Simulation summary

Within r2SCAN+rVV10 with HSE06 band edges, a V$_{\mathrm{H}}$ center in C$_{6}$H$_{6}$NNaO$_{3}$S (P2$_{1}$/c) (site 4e at 0.14 0.08 0.8) (remark: further charges may be stable) is found to have a zero phonon line (electron capture at charge 0) of 1.39 eV, a relaxation energy (electron capture at charge 0) of 0.50 eV, a mean phonon energy (electron capture at charge 0) of 84 meV, a classical barrier to nonradiative capture (electron capture at charge 0) of 0.39 eV, an emission peak if radiative (electron capture at charge 0) of 0.89 eV and an emission width at 300 K (electron capture at charge 0) of 0.50 eV.
MgZn$_{3}$ (10-11) (R-3m) (terminated by half a plane of Mg, with Zn beneath) was studied in DFT-r2SCAN, where its tensile surface stress averaged over directions equals 1.9 N/m.
Ag$_{2}$GaAlSe$_{4}$ (101) (I-4) (Ag-terminated, with Se, Ag, Se and Ga beneath, from the bulk band edges) was studied in r2SCAN+rVV10, where its electron affinity equals 4.28 eV.
A Sb$_{\mathrm{Sn}}$ center in SnB$_{4}$O$_{7}$ (Pmn2$_{1}$) (in the growth that favours it most) was studied in r2SCAN with HSE06 band edges (remark: further charges may be stable), where its formation energy with Fermi level in mid gap equals 1.46 eV.
The (101) surface of Cu3SnF8 (C222) (ending in F (out of CuF2) over CuF (out of CuF2) and CuSnF4) was studied in DFT-r2SCAN, where its outer atoms move out from slab middle (F) equals 0.00 Å.
C15 HfNi$_{2}$ (Fd-3m) was studied in DFT-r2SCAN, where its states at Fermi level with spin-orbit coupling equals 0.56 per eV per atom and its cohesive energy with spin-orbit coupling equals 5.51 eV/atom.
A Na$_{\mathrm{i}}$ center in 2H-WSe$_{2}$ (in the growth that favours it most) was studied in r2SCAN+rVV10 with HSE06 band edges, where its formation energy with Fermi level at valence band top (charge +1) equals 0.62 eV and its formation energy with Fermi level at valence band top (charge 0) equals 2.07 eV.
A H$_{\mathrm{i}}$ center in InGeSe (R-3m) was studied in r2SCAN+rVV10 with HSE06 band edges, where its transition level above valence band (+1/-1) equals 0.43 eV and its transition level below conduction band (+1/-1) equals 0.31 eV.